Calculations on Hg substituting for In (site 3 of 3) in YIn6GaN8 in P-42m (1 in 12) with mBEEF (remark: doubtful: it includes the strain energy of another functional's geometry) yield a ΔE<sub>sub</sub> of 3.37 eV.
Calculations on Zr incorporated on the Ti sublattice (Zr<sub>Ti</sub>) in MgTiCu<sub>4</sub> in F-43m (1 in 4) with MACE-MPA-0 (machine-learned potential) yield a ΔE<sub>sub</sub> of -0.62 eV.
Calculations on In incorporated on the Pb sublattice (In<sub>Pb</sub>) in Zr<sub>5</sub>Pb<sub>3</sub>Sb in P6<sub>3</sub>/mcm (1 in 12) with LDA (remark: doubtful: it includes the strain energy of another functional's geometry) yield a ΔE<sub>sub</sub> of 0.02 eV.
Calculations on Al substituting for Pd (next to 7 Pd and 5 Ti) in Ti2Pd3 in C2/m (1 in 18) with PBEsol yield a ΔE<sub>sub</sub> of 0.06 eV.
Calculations on Ag incorporated on the Ir sublattice (Ag<sub>Ir</sub>) in Mg<sub>2</sub>IrAl<sub>3</sub> in R-3m (1 in 8) with MACE-MPA-0 (machine-learned potential) yield a ΔE<sub>sub</sub> of 2.19 eV.
Calculations on Bi substituting for Ca in SrCa2As2 in P-3m1 (1 in 12) with optB88-vdW (remark: doubtful: it includes the strain energy of another functional's geometry) yield a ΔE<sub>sub</sub> of 2.54 eV.
Calculations on As incorporated on the Se sublattice (As<sub>Se</sub>) (site 3 of 3) in ordered KTe<sub>0.5</sub>Se<sub>1.5</sub> in P2<sub>1</sub>/c (1 in 12) with MACE-MPA-0 (machine-learned potential) yield a ΔE<sub>sub</sub> of 0.59 eV.
With BEEF-vdW, we obtain for H incorporated on the O sublattice (H<sub>O</sub>) (5-fold site) in Ca<sub>2</sub>ZrO<sub>4</sub> in Pbam (1 in 16) a ΔE<sub>sub</sub> of 6.10 eV.
With PBEsol, we obtain for Ti incorporated on the Mo sublattice (Ti<sub>Mo</sub>) (site 3 of 4) in W<sub>2</sub>Mo<sub>7</sub>Pt<sub>3</sub> in Pm (1 in 14) a ΔE<sub>sub</sub> of -0.55 eV.
With PBEsol, we obtain for Ag incorporated on the Bi sublattice (Ag<sub>Bi</sub>) in Ti<sub>6</sub>NbBi in Amm2 (1 in 4) a ΔE<sub>sub</sub> of 0.83 eV.
Calculations on In incorporated on the Mg sublattice (In<sub>Mg</sub>) in BaMgAl<sub>3</sub> in I-4m2 (1 in 9) with PBEsol yield a ΔE<sub>sub</sub> of -0.49 eV.
Calculations on Pd incorporated on the Ir sublattice (Pd<sub>Ir</sub>) in ZrIr<sub>2</sub>Zn in Fm-3m (1 in 16) with PET-MAD-S 1.6 (machine-learned potential) yield a ΔE<sub>sub</sub> of -0.01 eV.
Calculations on Cd incorporated on the Mn sublattice (Cd<sub>Mn</sub>) in MnZn<sub>2</sub>WO<sub>6</sub> in R3 (1 in 4) with r2SCAN+rVV10 (remark: not the ground state; doubtful: it includes the strain energy of another functional's geometry) yield a ΔE<sub>sub</sub> of 1.59 eV.
With optB88-vdW, we obtain for Cs incorporated on the K sublattice (Cs<sub>K</sub>) in KH<sub>3</sub>O<sub>2</sub> in P2<sub>1</sub>/c (1 in 8) (remark: doubtful: it includes the strain energy of another functional's geometry) a ΔE<sub>sub</sub> of 0.31 eV.
With PBEsol, we obtain for Ti incorporated on the Y sublattice (Ti<sub>Y</sub>) (site 1 of 2) in Y<sub>6</sub>GaTe<sub>5</sub> in C2/m (1 in 18) a ΔE<sub>sub</sub> of 2.09 eV.
Calculations on Ti incorporated on the Ta sublattice (Ti<sub>Ta</sub>) (site 1 of 2) in TaRh in Pmma (1 in 12) with SOGGA (remark: doubtful: it includes the strain energy of another functional's geometry) yield a ΔE<sub>sub</sub> of -0.37 eV.
Calculations on Fe incorporated on the vanadium sublattice (Fe<sub>V</sub>) in Y<sub>2</sub>VO<sub>5</sub> in C2/c (1 in 4) with HSE06 yield a ΔE<sub>sub</sub> of 2.83 eV.
With HSE06, we obtain for Br incorporated on the Se sublattice (Br<sub>Se</sub>) in Sc<sub>5</sub>Se<sub>4</sub> in I4/m (1 in 12) a ΔE<sub>sub</sub> of 1.68 eV.
Calculations on Sb incorporated on the Si sublattice (Sb<sub>Si</sub>) (site 3 of 3) in Fe<sub>4</sub>TiSi<sub>3</sub> in P4/mmm (1 in 12) with MACE-MPA-0 (machine-learned potential) yield a ΔE<sub>sub</sub> of 2.94 eV.
With PET-MAD-S 1.6 (machine-learned potential), we obtain for Cl substituting for Se (site 1 of 5) in Hf2Pt3Se5Te5 in Cm (1 in 10) (remark: doubtful: it includes the strain energy of another functional's geometry) a ΔE<sub>sub</sub> of 0.21 eV.
With PBEsol, we obtain for Cl substituting for O (5-fold site) in perovskite YTiO3 in Pnma (1 in 24) a ΔE<sub>sub</sub> of 4.77 eV.
Calculations on Zr substituting for La (8-fold site) in LaTaN2O in Pmc21 (1 in 8) with PBEsol yield a ΔE<sub>sub</sub> of 1.21 eV.
With SOGGA, we obtain for Sc incorporated on the Hf sublattice (Sc<sub>Hf</sub>) in Hf<sub>2</sub>Ge in I4/mcm (1 in 16) (remark: doubtful: it includes the strain energy of another functional's geometry) a ΔE<sub>sub</sub> of 0.30 eV.
Calculations on Pt incorporated on the Ir sublattice (Pt<sub>Ir</sub>) (site 1 of 3) in Ir<sub>5</sub>Al in Cmmm (1 in 30) with PET-OMat-S (machine-learned potential) yield a ΔE<sub>sub</sub> of -0.24 eV.